Computed values

Task: estimate the GGA-PBE result for Ba1 O6 Sr1 Ti2 (space group R3m).
Answer: a-axis lattice constant 5.664 angstrom, length of lattice vector c 13.96 angstrom, D_calc 5.349 g cm⁻³, mean nearest-neighbour distance 2.055 angstrom, smallest first-neighbour distance of titanium 1.883 angstrom and longest Ti bond length in the first coordination shell 1.885 angstrom

Q: What does GGA-PBEsol give for YIn5N6 (space group P2/m)?
A: The mean distance d_avg of the 6 nearest atoms from the In site is 2.334 angstrom.

Task: estimate the GGA-PBE result for wurtzite AlAs (space group P63mc) (+1.5% uniaxial strain along [1-100]).
Answer: total energy per atom referenced to zero strain 1.691 meV atom⁻¹ and uniaxial stress (tension positive) 1.550 GPa

Q: What does r²SCAN give for La1 Mn2 Ni3 (space group P6/mmm)?
A: The net magnetization is 1.36 Bohr magnetons per atom.

Q: What does MACE-MPA-0 (machine-learned potential) give for Ge1 Nb1 O8 Sc1 Si1 (space group I-4m2)?
A: The V/N is 11.3 Å^3/atom.

Q: What does SevenNet-0 (machine-learned potential) give for Ge1 Hf1 O8 Ti2 (space group Cm)?
A: The formation enthalpy is -2.81 eV atom⁻¹.

Q: What does PBE+D3(BJ) give for ordered In0.75Ga0.25Se (space group P3m1) ((0001) plane strained biaxially by +2%)?
A: The a-axis lattice constant is 4.045 angstrom, the length of lattice vector c is 16.36 angstrom, the D_calc is 5.230 g cm⁻³, the mean nearest-neighbour distance is 2.634 angstrom, the smallest first-neighbour distance of gallium is 2.564 angstrom and the longest Ga bond length in the first coordination shell is 2.632 angstrom.

Q: What does HSE06@PBE give for a sheet of LiBiCl4?
A: The calculated E_g^dir is 4.088 eV.

Task: estimate the HSE06+D3(BJ) result for As1 B3 Sb2 (space group Imm2).
Answer: calculated E_g^dir 1.931 eV

Q: What does DFT-LDA give for Al6 Co1 Cu4 Ru1 (space group P2/m)?
A: The V/N is 13.2 Å^3/atom.

Task: estimate the rSCAN result for Hf2 O8 Ti1 Zr1 (space group P-4m2) ((001) plane strained biaxially by +2.4%).
Answer: V/N 13.6 Å^3/atom

Task: estimate the GGA-PBE result for Hg1 I4 Na2 (space group I-4) ((001) plane strained biaxially by +1%).
Answer: hole effective mass m_h* harmonically averaged over directions 0.975 m0